Calculated properties

According to r²SCAN, K<sub>2</sub>PbBr<sub>4</sub> (C2/m) has a formation energy of -1.69 eV/atom. According to r²SCAN, Pt3B2 (Imma) has a formation energy of -0.12 eV/atom. At the vdW-DF-cx level, NaHCl2 (Pnnm) (+3% uniaxial strain along [010]) shows an electron effective mass of 0.43 m_e. According to TASK, C4H3IN2 (Pnma) (remark: doubtful: the cells may differ in a second way, such as a distortion that only some of them made, so their differences needn't come from the stated change) has a calculated band gap of 3.41 eV. According to r²SCAN0, K<sub>2</sub>BaIrO<sub>4</sub> (I-4m2) has a magnetic moment of 0.00 μB/atom. According to r²SCAN+D3(BJ), YBrClI (P-1) has an electron effective mass of 1.28 m_e. According to HSE06, RbKSc2Sb2O (I4mm) has a calculated band gap of 0.53 eV. According to PET-OMAD-S (machine-learned potential), IrRh<sub>6</sub>In (P4/mmm) has a lowest optical phonon at the zone centre (negative if imaginary) of 105.0 cm⁻¹. According to LDA, HfFe<sub>4</sub>Zn<sub>2</sub>Ge (P4/mmm) has a magnetic moment of 0.56 μB/atom. According to PET-MAD-S 1.6 (machine-learned potential), AgCu2AsTe4 (I-42m) has a shear modulus (Hill average) of 17.07 GPa, a Young's modulus (Hill average) of 45.84 GPa, an elastic constant C11 of 64.81 GPa, an elastic constant C12 of 45.43 GPa, an elastic constant C13 of 40.27 GPa and an elastic constant C33 of 58.33 GPa. At the r²SCAN level, HfZrB (P2/m) (-1.6% isotropic strain within the (001) plane) shows a density of states within about 0.4 eV of the Fermi level of 0.566 states/eV per atom, an energy relative to the unstrained cell of 8.795 meV/atom and a mean in-plane stress, positive in tension of -5.391 GPa. At the EAM (force field) level, Co<sub>2</sub>Pt<sub>4</sub>AuCu (P4mm) (+1.5% isotropic strain within the (110) plane) shows an energy relative to the unstrained cell of 3.342 meV/atom and a mean in-plane stress, positive in tension of 2.536 GPa.